(100)-oriented Ag2GeSTe2 surface in Cmc2_1, thickness t = 6.5 Å | HSEsol | electron affinity (EA) 4.09 eV